DFT results

r2SCAN+rVV10 predicts that Na4BaSb2 [R-3m] has a hole effective mass in the ab plane of 1.5 m₀ and a hole effective mass along the c axis of 0.34 m₀.

r²SCAN gives PbRb [I41/acd, No. 142] a hole effective mass in the ab plane of 0.59 m₀ and a hole effective mass along the c axis of 0.49 m₀.

r2SCAN+rVV10 gives SiSeBr [P2/m, No. 10] an effective mass of holes at 7° to the ab-plane normal of 0.40 m₀, a mh at 7° to [100] of 1.7 m₀ and a hole effective mass along [010] of 2.7 m₀.

r²SCAN gives GdCuOS [P4/nmm] a hole effective mass in the ab plane of 0.90 m₀ and a hole effective mass along the c axis of 4.0 m₀.